Calculated properties

HfZrO4 (Pc, monoclinic), carbon substitutional on oxygen complexed with a tungsten substitutional on hafnium, polar orthorhombic phase, Hf and Zr in alternate (001) planes, charge +1, spin 1/2, on the O site with 2 Hf and 1 Zr at a mean 2.11 Å, about C1 symmetry, nucleus: W with 1 C at 1.85 Å and 6 O at 1.99 to 2.28 Å, part of the defect, 1.85 Å from the atom with the most spin by PBEsol on HSE06 geometries (remark: transition-metal guests' couplings missed their lab check; this charge is never the stable one; much of the isotropic part may be the PAW potential's error; the PAW potential made test molecules' isotropic parts too large; the orbital term is left out, and may be large; the isotropic part lacks core polarization) => tungsten-183 isotropic HFCC -29.5 MHz